DFT results

When Mg on Zr's site next to Si on Zr's site in monoclinic ZrO2 (P21/c) (charge -2, C1 symmetry, local vibrational mode: the highest of 3) is calculated with DFT-r2SCAN (remark: its lab check passed, but had no case like this; the structure may be metastable in r2SCAN), the isotope shift of the harmonic wavenumber (³⁰Si in place of ²⁸Si at the defect's Si) is -10.6 cm-1 and the isotope shift of the harmonic wavenumber (¹⁸O in place of ¹⁶O at an O 1.64 Å from the defect's Si) is -17.9 cm-1.

We ran r²SCAN with semicore states on an O atom (bonded to 2 Ga and 1 Zn at 1.82 to 2.06 Å) in amorphous In-Ga-Zn oxide (In:Ga:Zn = 1:4:1) (defect-free, quenched sample 5) (remark: such values missed their lab check; a learned potential made the glass) and found that its quadrupole coupling C_Q of ¹⁷O is 4.80 MHz.

We ran r²SCAN+rVV10 on the reaction Si-N + HCl → Si-Cl + H-N of one molecule with one Si-N bond in SiN:H (Si-rich, amorphous, H content 13 at.%, model Si52N56H16) (via the lowest-energy TS located among the bonds studied) (remark: barely checked against measurements; the glass is a bond-switching model; probably about 0.2 eV too low, to judge by coupled cluster on molecules; the attacked bond doesn't fully break) and found that its activation barrier (from the molecule's lowest state beside the bond) is 0.15 eV.

When Hf substituting for Al in ordered Ga0.875Al0.125As (F-43m, No. 216) (alloy with ordered site occupancies) is calculated with DFT-HSE06 (remark: spin-orbit coupling matters here, and is left out; less sure for a partly filled d or f shell; this method missed its lab check), the transition level above valence band (+1/0) is 1.34 eV and the transition level below conduction band (+1/0) is 0.14 eV.

When Pd diffusion via vacancies in tantalum disilicide (TaSi2) (P6_222, No. 180) (occupying the Ta lattice site, associated with a missing Ta atom) is calculated with DFT-r2SCAN (remark: not checked against measurements; an upper bound; activation energies built on it missed their lab check), the migration barrier (in all three dimensions) is 5.46 eV and the top of the highest hop in which the guest moves (above the lowest guest-vacancy pair) is 4.91 eV.

When an In atom (neighbours O at 2.12, 2.14, 2.18 and 2.20 Å; H at 1.84 Å; nearest metal Zn at 3.24 Å; 1.84 Å from the defect) at an O vacancy holding two H (charge 0; as two H on metals; the missing O was bonded to 3 In and 1 Zn; nearest metals Zn at 2.3 Å, In at 2.3 Å, In at 2.4 Å, In at 2.5 Å and In at 3.0 Å) in amorphous In-Ga-Zn oxide (In:Ga:Zn = 1:3:6) is calculated with r²SCAN ΔSCF (remark: not checked against measurements; a learned potential made the glass), the core-level In 3d binding-energy shift (relative to its element's mean in the defect-free film) is 0.39 eV.

When an MFM capacitor at 0 V (ferroelectric: tetragonal P4mm PbTiO3 (001), both electrodes: Fe (001)) (TiO2-terminated film of 17 cation planes, bcc Fe electrodes coherently strained to the film, sharp interfaces, monodomain) is calculated with r²SCAN+rVV10 (remark: this method missed its lab check; carriers spilled into the film in r2SCAN+rVV10, so barriers and fields reflect a pinned band edge, not the interface; electrons in the film probably pin an interface's barrier; includes any change in the interface's bonding), the change in the electron barrier on polarization switching (pointing away from the electrode minus toward it) is 0.42 eV.

When Zr substituting for Al neighboring Be substituting for Al in 2H-aluminum nitride (charge +1, spin 1/2, about C1 symmetry, nucleus: Be with 3 N at 1.68 to 1.72 Å, part of the defect, 2.61 Å from the atom with the most spin) is calculated with DD-PBE0 on HSE06 geometries, the isotropic ⁹Be hyperfine coupling a is 1.07 MHz, the axial ⁹Be hyperfine coupling b (A∥ = a + 2b) is -0.56 MHz, the quadrupole coupling eQVzz/h of ⁹Be is 2.01 MHz and the net spin on the atom (in its Voronoi cell) is 0.007 electrons.

When niobium nitride (NbN) (Fm-3m, No. 225) (sheared along [100] on (001), cell otherwise free to relax) is calculated with DFT-PBEsol (remark: in r2SCAN the structure is unstable, or nearly so, even before it's strained), the true shear stress (at 12.2% shear strain) is 7.96 GPa and the true shear stress (at 14% shear strain) is 7.24 GPa.

We ran r²SCAN+rVV10 with HSE06 band edges on B on As's site in Al4Sb3As (P-43m) (an ordered alloy, in the growth that favours it most, with chemical potentials relative to the elements of -0.1 eV for B and -1.22 eV for As) (remark: not checked against measurements) and found that its formation energy with Fermi level at valence band top (charge -1) is 2.99 eV, its formation energy with Fermi level at valence band top (charge -2) is 3.39 eV and its formation energy with Fermi level in mid gap is 1.96 eV.

When a single C adatom on uncoated InAs(110) is calculated with rev-vdW-DF2 (remark: the same calculation in r2SCAN+rVV10 missed its lab check on barriers; the adatom is metastable, as it's lower once it enters or rearranges the surface; it may sink or react before it hops; assumes that the spin changes freely along the path), the hopping diffusion barrier in the easiest direction is 0.966 eV and the hopping diffusion barrier in the second easiest direction is 1.819 eV.

We ran DFT-r2SCAN on a Ga atom (bonded to 4 O; 1.93 Å from the defect) at an O vacancy (charge +2; the missing O was bonded to 1 In and 2 Ga; nearest metals Ga at 1.9 Å, In at 2.0 Å, Ga at 2.2 Å, In at 2.9 Å and Ga at 3.6 Å) in amorphous InGaZnO_x (In/Ga/Zn molar ratio 2/3/1) (remark: not checked against measurements; a learned potential made the glass; includes a lasting rearrangement of the glass; without the cell's charged background, about 0.2 eV higher per unit of positive charge; with the core hole its sign may differ) and found that its initial-state Ga 1s binding-energy shift (relative to its element's mean in the defect-free film) is 0.13 eV and its initial-state Ga 1s binding-energy shift (relative to the same atom without the defect) is 0.27 eV.

We ran rev-vdW-DF2 on an individual H adatom on a bare (100)-oriented cubic TaN substrate with structural distortion (remark: a soft, vacancy-free slab, unlike the real crystal) and found that its distance to the nearest Ta atom (at the easiest hop's saddle) is 2.08 Å, its height above the clean surface's outermost atom (at the easiest hop's saddle) is 1.11 Å, its Bader charge (at the easiest hop's saddle) is -0.46 e and its magnitude of its Hirshfeld spin moment (at the easiest hop's saddle) is 0.00 μB.

When an H atom (neighbours Ga at 1.60 Å (which has 3 O), Zn at 1.66 Å (3 O); nearest O at 2.47 and 2.75 Å; H at 2.23 Å) at an O vacancy holding two H (charge 0; as two H on metals; the missing O was bonded to 2 Ga and 1 Zn; nearest metals Zn at 1.7 Å, Ga at 1.9 Å, Ga at 2.1 Å, Ga at 3.1 Å and Zn at 3.3 Å) in amorphous InGaZnO_x (In/Ga/Zn molar ratio 1/2/1) is calculated with HSE06 on r²SCAN geometries (remark: such values missed their lab check, which had only other elements; a learned potential made the glass), the quadrupole coupling C_Q of ²H is 0.102 MHz and the field-gradient asymmetry η is 0.18.

When the band of the torsion of OH bonded to Hf (mixed with the skeletal bend at Hf bonded to Cl and four O; the lower in wavenumber of 2 such; one mode per cell) at the reacting site before the step O-HfCl(OH)2* + H2O → O-Hf(OH)3* + HCl (earlier: HfCl4 binds at O-H and loses Cl as HCl, then H2O replaces the grafted group's Cl with OH, releasing HCl (twice)) on alpha-cristobalite SiO2 (101) surface carrying 4.9 × 10¹⁴ single silanols/cm² (slab model with a cell area of 1.6 nm²) is calculated with rev-vdW-DF2 (remark: not checked against measurements; less sure, as it couples to atoms that were held), the infrared intensity (per cell, field normal to the surface) is 41 km/mol.

We ran ωB97M-V//ωB97X-D3(BJ) on the gas-phase dissociation Pt(CO)3(CNMe)⁻ (in loosely held pieces) → Pt(CO)2(CNMe)⁻ + CO (CNMe: methyl isocyanide) (remark: not checked against measurements) and found that its dissociation energy at 0 K is 0.71 eV.

When ordered Si-for-Ga substitution (1 per 8 Ga sites) in gallium nitride (GaN) (P6_3mc, No. 186) (wurtzite phase, neutral Ga7SiN8 cell with P3m1 symmetry, under uniaxial tensile stress in the [0001] direction) is calculated with DFT-r2SCAN, the transverse strain (along [2-1-10], at 12.5% tensile strain) is -2.0 %, the transverse strain (along [2-1-10], at 13.1% tensile strain) is -2.0 %, the transverse strain (along [2-1-10], at 13.8% tensile strain) is -2.1 % and the transverse strain (along [2-1-10], at 15% tensile strain) is -2.0 %.

When a 4-atom Co cluster on bare hexagonal La2O3(0001) (most stable three-dimensional or standing geometry) is calculated with r²SCAN+rVV10, the shortest Co-Co distance within the cluster is 2.25 Å, the shortest distance to a surface O atom is 1.84 Å, the net Bader charge on the cluster is 0.18 e, the net Hirshfeld spin moment on the cluster is 6.2 μB and the adhesion energy against the free cluster frozen in this shape (positive if bound) is 4.83 eV.

When inward diffusion of F at the Al/Ru-terminated RuAl(110) surface (the most weakly bound atom of an adsorbed layer of 5.3 F atoms/nm² (4 per cell), with the others left on the surface, from its most stable site on the surface to that up to 2.15 Å deep) is calculated with r²SCAN+rVV10 on rescaled rev-vdW-DF2 geometries (remark: not checked against measurements; the slab may have a lower magnetic state), the overall barrier (without zero-point energy) is 4.37 eV.

When the reaction MoOI2* → MoI2* + O* on Si-terminated Mo5Si3(110) is calculated with RPBE//rev-vdW-DF2 (remark: this method puts whole depositions too far uphill), the reaction energy (each species adsorbed separately) is -0.75 eV.

We ran r²SCAN+rVV10 on lanthanum-doped ZrO2 in the polar Pca2_1 phase, La on 6.25% of cation sites with compensating V_O on 1.56% of O sites (film orientation (111), -3% biaxial strain, single quasi-random Zr30La2O63 supercell, lowest unconstrained path located for switching 32 formula units) (remark: not checked against measurements) and found that its switching barrier is 25.2 meV per formula unit.

When randomly placed In atoms on Ru sites in Ru (P63/mmc) (3.1 per 100 lattice sites) is calculated with DFT-PBEsol, the density is 12.6 g/cm³ and the volume change from the perfect crystal with as many sites (uncertain by 0.5 points or more) is 1.3 %.

We ran a collision-limit estimate on PBE0-D3(BJ) on the gas-phase reaction Mo(CO)5(NCMe) → Mo(CO)4(NCMe) + CO (NCMe: acetonitrile) (remark: not checked against measurements) and found that its log10 of an upper bound on the high-pressure rate constant in s⁻¹ (200 °C) is 0.7, its log10 of an upper bound on the high-pressure rate constant in s⁻¹ (300 °C) is 3.8 and its log10 of an upper bound on the high-pressure rate constant in s⁻¹ (400 °C) is 6.0.

We ran harmonic transition-state theory on optB88-vdW//rev-vdW-DF2 on the reaction H2O* → OH* + H* on Mo(110) precovered with 1.8 CH2CHCHCH2 per nm² (1.12 nm² cell) (remark: the same calculation in rev-vdW-DF2 missed its lab check on clean surfaces' barriers; the layer has a lower arrangement that the search missed; any barrier to entering the layer is left out) and found that its log10 of the reaction probability per collision from the gas (300 °C, if the layer doesn't block it) is -0.3.